Formula & Space group & System & Method & Remark & Result \\
\hline
hexagonal antiperovskite LiBa3N & - & - & PBEsol+D3(BJ) & doubtful: it includes the strain energy of another functional's geometry & ΔEf -0.31 eV atom⁻¹ \\
monoclinic Bi4Sb2STe8 & C2/m, monoclinic & free-standing 2D crystal, layer number N = 1 & HSE & - & theoretical band gap 1.14 eV \\
monoclinic ordered InP0.2As0.8 & Cm, monoclinic & neutral P-on-In antisite (site 3 of 5), vs. pure elements, 30 atoms/cell & GGA-PBEsol & doubtful & energy of formation 2.02 eV \\
orthorhombic Si2C & Imm2, orthorhombic & (100) facet, t_film = 6.5 Å & GGA-PBE & - & surface energy 1.56 J m-2 \\
rock-salt InN & Fm-3m, cubic & (001) facet, t_film = 9.3 Å & r²SCAN & - & work function 4.31 eV \\
rhombohedral ordered AlAs0.5Sb0.5 & R3m, rhombohedral & (11-20) facet, t_film = 18.7 Å & revTPSS & - & VBM depth below vacuum 4.91 eV \\
C54 TiSi2 & Fddd & (010) surface, 10.3 Å film & GGA-PBE & - & average DOS within approximately ±0.2 eV of the Fermi level 0.543 states/eV per atom \\
FeSi-type CrSi & - & (001) facet, t_film = 9.2 Å & GGA-PBE & doubtful & ⟨dNN⟩ 2.365 Å; vertical distance between the film's topmost and bottommost nuclei 7.758 Å; min. internuclear distance 2.326 Å \\